Simulation summary

* (11-20) Sc3Zr surface (P-6m2), film thickness 9.8 Å: rev-vdW-DF2 work function Φ 3.29 eV
* (100) Fe2Co2Ni surface (I4mm), film thickness 6.1 Å: r²SCAN specific surface energy 2.49 J/m^2